In experiments on Fe3P (I-4), the formation enthalpy is -39 kcal/mol (298 K). Fe3P (space group I-4) was studied in AM05, where its formation enthalpy equals -0.43 eV per atom.